First-principles data

orthorhombic V3CSb (Cmcm) was studied in r²SCAN, where its net magnetization equals 0.00 μB/atom.